Simulation summary

Si–O bond cleavage in Si(OSiH₃)F₂-OSiH₃ (a cluster model of SiO₂) by H₃PO₄ in aqueous solution, 2 additional explicit water molecules, 1 M etchant, associative pathway, not the lowest path found by LC-ωPBE-D3(BJ)/SMD//B3LYP-D4 (remark: this method missed its lab check) => overall free-energy barrier ΔG‡ (25 °C, largest climb from the reactants or any earlier minimum) 60.8 kJ/mol
SiH2I adsorbed on Si-terminated CoSi2(111) precovered with 2.7 Me-amd per nm², 1.49 nm² cell, Me-amd: N,N'-dimethylacetamidinate by optB88-vdW//rev-vdW-DF2 (remark: the same calculation in rev-vdW-DF2 missed its lab check on clean surfaces; an adsorbed state may be short-lived; the layer has a lower arrangement that the search missed) => reaction energy to form it from the gases SiH₄, HI and H₂ -2.11 eV
amorphous phase of In-Ga-Zn-O with 5:1:3 cation stoichiometry, In atom (neighbours O at 2.18, 2.18, 2.19, 2.21, 2.28 and 2.36 Å; nearest metal In at 3.17 Å), undefected host, quenched structure no. 6 by DFT (r2SCAN) (remark: not checked against measurements; a learned potential made the glass) => In 1s XPS binding energy shift (initial-state approximation) referenced to the mean of all In sites in the defect-free film 0.16 eV
4H-carborundum [#186], complex of antisite C on the Si sublattice and substitutional vanadium on the Si site, 4H polytype, charge 0, spin 1/2, on the quasi-cubic site of Si and the quasi-cubic site of Si, about C1 symmetry, nucleus: C with 1 C at 1.62 Å, 2 Si at 1.93 to 1.94 Å and 1 V at 1.99 Å, 1.99 Å from the atom with the most spin by hybrid DFT (HSE06) => ¹³C hyperfine A-tensor eigenvalue closest to zero -19.6 MHz, intermediate-magnitude principal value of the ¹³C hyperfine tensor -22.3 MHz, largest-magnitude principal value of the ¹³C hyperfine tensor -25.5 MHz, core spin-polarisation contribution to the ¹³C Fermi contact term 5.81 MHz
amorphous Ga-Zn-O with Ga:Zn = 2:1, mean spectrum of 8 random O atoms, defect-free, melt-quenched sample 3, broadened by 1 eV, energy scale aligned to the experimental peak of ZnO by LAK with a full core hole on r2SCAN geometries (remark: not checked against measurements; a learned potential made the glass) => height of the only peak in the O K-edge absorption cross-section 0.98 Mb
reaction AlCl₃* → AlCl₂* + Cl* on Al/Ni-terminated NiAl(110) with 2.4 dmap (1-dimethylamino-2-propoxide) per nm² preadsorbed, 1.64 nm² cell, dmap: 1-dimethylamino-2-propoxide by RPBE//rev-vdW-DF2 (remark: the layer has a lower arrangement that the search missed; the saddle has no imaginary mode on a rigid slab; the layer rearranges into a higher form than its reference, and a lower one may exist; the clean surface's cell may differ in width) => change in apparent activation energy relative to the clean surface, both measured from the gas phase -0.77 eV
Ti₆₀N₁₅O₂₅ (amorphous), liquid-quenched by DFT-PBEsol (remark: a learned potential made the glass) => Fermi-level density of states 0.64 states/(eV atom)
amorphous phase of In-Ga-Zn-O with 3:1:2 cation stoichiometry, O atom (neighbours Ga at 1.88 Å (which has 4 O), In at 2.08 Å (5 O), Zn at 2.16 Å (4 O), In at 2.28 Å (6 O); 2.06 Å from the defect) at an O vacancy (charge +2; the missing O was bonded to 1 In, 1 Ga and 1 Zn; nearest metals Zn at 1.8 Å, Ga at 2.0 Å, In at 2.6 Å, In at 3.3 Å and In at 3.4 Å) by DFT (r2SCAN) (remark: not checked against measurements; a learned potential made the glass; the structure isn't a minimum in HSE06; without the cell's charged background, about 0.2 eV higher per unit of positive charge; with the core hole its sign may differ) => O 1s XPS binding energy shift (initial-state approximation) referenced to the mean of all O sites in the defect-free film 0.49 eV, O 1s binding energy shift in the initial-state approximation, relative to the same atom without the defect 0.67 eV
amorphous In-Zn-O with In:Zn = 1:5, O atom (bonded to 3 In and 1 Zn; 3.55 Å from the defect) at an O vacancy (charge 0; the missing O was bonded to 1 In and 3 Zn; nearest metals Zn at 1.7 Å, In at 1.8 Å, Zn at 2.1 Å, Zn at 2.2 Å and Zn at 3.2 Å) by HSE06 on r2SCAN geometries (remark: such values missed their lab check; a learned potential made the glass; includes a lasting rearrangement of the glass) => ¹⁷O quadrupole coupling C_Q (eQV_zz/h) 1.96 MHz
tetragonal Os₂Al₃ [#139], freestanding 2.12-nm-thick (001)-oriented thin film, 15 atomic layers thick, terminated on each side by Al 1.26 Å above the next Os plane before relaxation, current in the [110] direction at 300 K by RPBE on rescaled r2SCAN geometries (remark: not checked against measurements) => ballistic electrical conductance per unit width with a rigid -0.2 eV shift of the Fermi level 20.1 G₀/nm, ballistic electrical conductance per unit width with a rigid -0.1 eV shift of the Fermi level 16.4 G₀/nm, ballistic electrical conductance per unit width with a rigid +0.1 eV shift of the Fermi level 12.6 G₀/nm, ballistic electrical conductance per unit width with a rigid +0.2 eV shift of the Fermi level 11.3 G₀/nm
amorphous phase of In-Ga-Zn-O with 1:3:2 cation stoichiometry, Zn atom (bonded to 4 O; to 5 O without the defect; 1.95 Å from the defect) at an O vacancy (charge 0; the missing O was bonded to 2 Ga and 1 Zn; nearest metals Ga at 1.5 Å, Ga at 1.5 Å, Zn at 2.0 Å, Ga at 2.9 Å and Zn at 3.5 Å) by HSE06 on r2SCAN geometries (remark: such values missed their lab check; a learned potential made the glass) => C_Q(⁶⁷Zn) 35.5 MHz
bare rutile GeO₂(110), ordered monolayer of the phosphonic acid C8H19O3P (R-PO(OH)2 → RPO3H* + H*, R = octyl, H* on a surface anion) by optB88-vdW on rev-vdW-DF2 geometries (remark: this kind of calculation missed its lab check; sensitive to the slab's thickness; at one density or more, not every molecule is bonded to the surface; at one density or more, a proton has passed between the heads, so the equation gives their average form) => coverage Γ of lowest E per molecule (tested at 2.8, 3.74 and 4.2) 2.80 molecules/nm²
decomposition of surface-bound IrF₆ to surface-bound IrF₅ and F on Si-terminated IrSi(011) (b < a < c) bearing an Ir precoverage of 19.1 per nm², cell cross-section 1.57 nm^2 by harmonic transition-state theory on RPBE//rev-vdW-DF2 (remark: the surface itself rearranges; may be too fast, as any rise to the separated fragments isn't counted) => log₁₀ of the forward rate constant kf (s⁻¹) at 200 °C 13.0, log₁₀ of the forward rate constant kf (s⁻¹) at 300 °C 13.1, log₁₀ of the forward rate constant kf (s⁻¹) at 400 °C 13.1, log10 of the reactive sticking coefficient at 300 °C 0.0
the gas-phase dissociation LaEt3 → LaEt2 + C2H5 by CCSD(T)//ωB97X-D3(BJ) (remark: not checked against measurements) => energy required to break the bond at T = 0 K 2.69 eV
amorphous In-Zn-O with In:Zn = 1:1, O atom (bonded to 1 In and 2 Zn; 1.91 Å from the defect) at interstitial H (charge -1; as a hydroxyl; nearest metals Zn at 2.5 Å, Zn at 2.5 Å, In at 2.6 Å, In at 2.9 Å and In at 3.1 Å) by LAK on r2SCAN geometries (remark: such values missed their lab check; a learned potential made the glass; it may ionize in a larger cell; metals trap two of the electrons, and in HSE06 such forms are almost never as stable as charge +1; includes a lasting rearrangement of the glass) => ¹⁷O quadrupole coupling C_Q (eQV_zz/h) 3.15 MHz
(001)-stacked superlattice of perovskite-structured BaTiO₃ and BaZrO₃, alternating 3 and 1 cation layers, stress-free, SG Pmc2₁ (No. 26), pseudocubic a ≤ b by PBEsol on r2SCAN+rVV10 geometries (remark: not checked against measurements) => average Born effective charge of Ba along the a axis 2.81 e, site-averaged b-axis Born effective charge of barium 2.81 e, mean barium Born dynamical charge along c 2.73 e, average Born effective charge of Ti along the a axis 5.37 e, site-averaged b-axis Born effective charge of titanium 5.37 e, mean titanium Born dynamical charge along c 6.36 e